DFT results

formula  symmetry  system  experimental value  method  result
Li2C2  Immm  -  -  the study of doping limits (r²SCAN, against HSE06's band edges)  n-type Fermi-level pinning position below the conduction band edge -0.79 eV; E_pin(p-type) − E_VBM 3.50 eV
ZnBeS2  I-42d  -  -  r²SCAN  magnetization M 0.0 Bohr magnetons per atom
Au2InAlO4(10-10) surface  P-3m1  -  -  r²SCAN  valence band maximum below the vacuum level 5.0 eV
YbBi2  Cmcm  -  -  r²SCAN+rVV10  elongation of the equilibrium crystal habit 1.04; flatness of the crystal's equilibrium form 1.11; Wulff area fraction of the main facet family 30 %; area-averaged γ of the equilibrium crystal shape (ECS) 0.673 J/m2; nanoparticle formation energy (size 5 nm) -0.496 eV/atom; equilibrium morphology sphericity 0.94
LiRhBi2  Cmcm  -  -  r²SCAN  mass density 9.41 g/cm^3; formation energy ΔEcp relative to the most competing phases 96 meV atom⁻¹; cohesive energy Ec 3.16 eV/atom; DOS(EF) 0.38 per eV per atom
Mg3Ni2Al9(130) surface  Immm  spin-unpolarized  -  r²SCAN+rVV10  γ_surf 1.1 J/m2
MgNi4O5(O2)2  P2/c  -  -  r²SCAN  E_f -0.9 eV/atom
BaAg4(100) surface  C2/m  -  -  r²SCAN  electron work function 3.3 eV
NbSe2  P63/mmc  -  density 6.3 g/cm³  vdW-DF3-opt2  mass density 6.52 g/cm^3; formation energy ΔEcp relative to the most competing phases -34 meV atom⁻¹; DOS(EF) 0.93 per eV per atom
Cu2SnSeS2  Imm2  -  -  r²SCAN+rVV10  mass density 5.19 g/cm^3; formation energy ΔEcp relative to the most competing phases 21 meV atom⁻¹; cohesive energy Ec 3.83 eV/atom; DOS(EF) 0.01 per eV per atom
HfZr2  Cmcm  -  -  r²SCAN  mass density 8.65 g/cm^3; formation energy ΔEcp relative to the most competing phases 42 meV atom⁻¹; cohesive energy Ec 5.90 eV/atom; DOS(EF) 0.71 per eV per atom
Ca2Au15Sn2  R-3m  -  -  r²SCAN  E_f -0.3 eV/atom